At the r2SCAN+rVV10 shifted to the HSE06 gap level, K2HfS3 (#63) shows a calculated energy difference ΔE (absorption onset minus band gap) of 0.10 eV, an absorption threshold for vertical transitions at α = 10 μm⁻¹ of 3.09 eV, an α_direct at λ = 589 nm of 0.00 per μm and an ideal solar cell efficiency for a 0.5 μm thick absorber with direct absorption only of 7.3 %.